Formula  Space group  Case  Theory  Remark  Result
Mn8Ga3Ge  Amm2  -  PBEsol+DMFT  -  largest paramagnetic-state d-shell local moment at long times 3.508 μB; max. instantaneous d moment 3.662 μB
TiS2I2  C2/m  free-standing 2D crystal, 1 layer  HSE06+D3  -  theoretical energy gap 1.77 eV
HfTiMn4  F-43m  neutral Hf-on-Ti antisite, 24-atom cell  optB88-vdW  -  near-Fermi-level density of states (DOS, window half-width ≈ 0.4 eV) 1.257 states/eV per atom; degree of spin polarisation around EF 24.63 %; M_tot per cell 10.83 μB; largest local spin magnetic moment μ_spin 0.797 μB
NiCl2  P6_3mc  free-standing 2D crystal, 3 layers  TASK  doubtful  electron band mass 1.60 m_0
Ga2AlBAs4  R3m  -  r²SCAN+D4  -  hole effective mass mh* harmonically averaged over directions 0.151 m_0
VSe2  R3m  free-standing 2D crystal, 2 layers  LDA  -  near-Fermi-level density of states (DOS, window half-width ≈ 0.2 eV) 0.541 states/eV per atom; degree of spin polarisation around EF -14.38 %; largest local spin magnetic moment μ_spin 0.762 μB
TiRu2IrCo4  C2/m  Rh_Co defect (site 1 of 3), 1 in 16  GGA-PBEsol  -  near-Fermi-level density of states (DOS, window half-width ≈ 0.4 eV) 1.260 states/eV per atom
Ag2CdSnS4  I-42m  Bi substituting for S, 1 in 16  TM  doubtful  M_tot per cell 0.336 μB; largest local spin magnetic moment μ_spin 0.094 μB
ZnIn2Se3S  Cm  -  PET-OMat-S (machine-learned potential)  -  speed of sound (shear waves, polycrystal) 1.994 km/s; ΘD (elastic) 219.0 K
ScAlGe  Cmcm  (100) surface, 7.9 Å film  HSE  -  WF 3.82 eV
hexagonal BaFeO3  -  -  PBEsol+DMFT  -  largest paramagnetic-state d-shell local moment at long times 4.501 μB; max. instantaneous d moment 4.556 μB
Li2CaAg2As2  R-3m  -  PET-OMAD-S (machine-learned potential)  -  heat of formation -0.63 eV per atom
PtTe5  -  film, in (100) orientation,, about 10 Å thick, with S for the outermost Te  HSE12s+SOC  -  WF 5.98 eV
SrAg2Zn2(100) slab  P4/nmm  4.5 Å film  optB88-vdW  doubtful  WF 3.70 eV
Ti3Al7(110) slab  C2/m  11.2 Å film  r²SCAN+rVV10  -  WF 4.08 eV
YCuSi  Pmmm  Ga_Si defect, 1 in 8  r²SCAN  -  near-Fermi-level density of states (DOS, window half-width ≈ 0.4 eV) 0.468 states/eV per atom